formula	symmetry	system	method	theoretical electronic band gap [eV]
NiCu2Y6Mg3	Cmmm	+1% biaxial strain in the (010) plane, other dimensions held	DFT (PBEsol)	0.00
VK2I3F	Immm	-	hybrid DFT (HSE06)	2.81